{"formula": "BHCl2* → BHCl* + Cl* on Ru(0001)", "xc": "harmonic transition-state theory on optB88-vdW//rev-vdW-DF2", "remark": "the same calculation in rev-vdW-DF2 missed its lab check on barriers", "log10 of the rate constant of the forward reaction in s⁻¹ at 200 °C": 12.0, "log10 of the rate constant of the forward reaction in s⁻¹ at 300 °C": 12.2, "log10 of the rate constant of the forward reaction in s⁻¹ at 400 °C": 12.3, "300 °C reverse rate constant per site at unit coverages, log10(k/s⁻¹)": 5.5, "log10 of the reaction probability per gas-surface collision at 300 °C": 0.0}
{"formula": "splitting of chemisorbed HF into fluorine and hydrogen adatoms on Mo(110) pre-covered by fluorine at 7.1 atoms/nm²", "case": "simulation cell of 1.12 nm² in the surface plane", "xc": "harmonic transition-state theory on optB88-vdW//rev-vdW-DF2", "remark": "the same calculation in rev-vdW-DF2 missed its lab check on clean surfaces' barriers; the layer rearranges into a higher form than its reference, and a lower one may exist; an adsorbed state may be short-lived", "log10 of the rate constant of the forward reaction in s⁻¹ at 200 °C": 8.9, "log10 of the rate constant of the forward reaction in s⁻¹ at 300 °C": 9.7, "log10 of the rate constant of the forward reaction in s⁻¹ at 400 °C": 10.3}
{"formula": "the reaction RhCl(CO)2* + SiCl3* → Rh(CO)2* + SiCl4* on Si-terminated MnP-type RhSi(011) (axes b < a < c)", "xc": "harmonic transition-state theory on rev-vdW-DF2", "remark": "this method missed its lab check on barriers; the path may rise further; only an estimate, as no saddle converged", "lg(kf/s⁻¹) at 200 °C, site-normalised, unit coverages": 6.0, "lg(kf/s⁻¹) at 300 °C, site-normalised, unit coverages": 7.5, "lg(kf/s⁻¹) at 400 °C, site-normalised, unit coverages": 8.6, "300 °C reverse rate constant per site at unit coverages, log10(k/s⁻¹)": 13.1}
{"formula": "*SiH3SiHSiH3 → *SiH3SiH + *SiH3 on the Si-terminated (111) facet of CoSi2", "xc": "harmonic transition-state theory on RPBE//rev-vdW-DF2", "remark": "a bond is so stretched that an adsorbate may be little more than its pieces; the saddle has no imaginary mode on a rigid slab", "log10 of the rate constant of the forward reaction in s⁻¹ at 200 °C": 10.4, "log10 of the rate constant of the forward reaction in s⁻¹ at 300 °C": 10.7, "log10 of the rate constant of the forward reaction in s⁻¹ at 400 °C": 11.0}
{"formula": "the reaction CH3CH(CH2)CH2* → CH3C(CH2)CH2* + H* on Al/Ir-terminated IrAl(110)", "xc": "harmonic transition-state theory on optB88-vdW//rev-vdW-DF2", "remark": "the same calculation in rev-vdW-DF2 missed its lab check on barriers", "log10 of the rate constant of the forward reaction in s⁻¹ at 200 °C": 4.0, "log10 of the rate constant of the forward reaction in s⁻¹ at 300 °C": 5.5, "log10 of the rate constant of the forward reaction in s⁻¹ at 400 °C": 6.5, "300 °C reverse rate constant per site at unit coverages, log10(k/s⁻¹)": -0.4}
{"formula": "C2H4* → CH2CH* + H* on Ni(111)", "xc": "harmonic transition-state theory on rev-vdW-DF2", "remark": "this method missed its lab check on barriers", "log10 of the rate constant of the forward reaction in s⁻¹ at 200 °C": 7.9, "log10 of the rate constant of the forward reaction in s⁻¹ at 300 °C": 8.8, "log10 of the rate constant of the forward reaction in s⁻¹ at 400 °C": 9.5, "300 °C reverse rate constant per site at unit coverages, log10(k/s⁻¹)": 8.3, "log10 of the reaction probability per gas-surface collision at 300 °C": 0.0}
{"formula": "CH2C(ads) → CH2(ads) + C(ads) on Si-terminated Mo3Si(110)", "xc": "harmonic transition-state theory on rev-vdW-DF2", "remark": "this method missed its lab check on barriers", "log10 of the rate constant of the forward reaction in s⁻¹ at 200 °C": -4.7, "log10 of the rate constant of the forward reaction in s⁻¹ at 300 °C": -1.6, "log10 of the rate constant of the forward reaction in s⁻¹ at 400 °C": 0.6, "300 °C reverse rate constant per site at unit coverages, log10(k/s⁻¹)": 7.6}
{"formula": "CF* → C* + F* on Ir(111)", "xc": "harmonic transition-state theory on r²SCAN+rVV10//rev-vdW-DF2", "remark": "the same calculation in rev-vdW-DF2 missed its lab check on barriers", "log10 of the rate constant of the forward reaction in s⁻¹ at 200 °C": -3.5, "log10 of the rate constant of the forward reaction in s⁻¹ at 300 °C": -0.6, "log10 of the rate constant of the forward reaction in s⁻¹ at 400 °C": 1.4, "300 °C reverse rate constant per site at unit coverages, log10(k/s⁻¹)": 3.1}